Calculated properties

crystal	symmetry	functional	result
Ag7Zn3	C2/m	r2SCAN	real part of the dielectric function at 633 nm -17; dielectric loss factor ε″ at 633 nm wavelength 4.0
cesium scandium telluride CsScTe2	No. 166	r²SCAN+rVV10	slope of E_g versus pressure -81.0 meV/GPa; calculated band gap volume deformation potential 2.71 eV; calculated a_V (lowest direct gap) 1.51 eV; bulk modulus −V(∂P/∂V) 33.5 GPa
Ag3SbI2F6	No. 12	r2SCAN	energy offset between the first and second valence bands 0.32 eV
NiAl5 intermetallic	No. 123	r2SCAN	bandwidth of hyperbolic dispersion 0.00 eV; average interband contribution to Im(ε) in the 800–2500 nm range 90